[BEEF-vdW] Sn3Pt2 in P2_1/m, no. 11, biaxial ε_∥ = +1.5%, (010) plane (remark: doubtful): energy relative to the unstrained cell = 2.548 meV/atom
[HSE] Zn2SnPbAs2Sb2 in C2: density of states within about 0.4 eV of the Fermi level = 0.065 states/eV per atom
[GGA-PBEsol] Ir2Co in C2/m: density of states within about 0.4 eV of the Fermi level = 1.236 states/eV per atom, spin polarisation near the Fermi level = -3.31 %, largest spin moment on one atom = 1.396 μB
[GGA-PBEsol] Ni2Co2RuSi10 in R3m, no. 160, under 6 GPa: volume = 12.7 Å³ per atom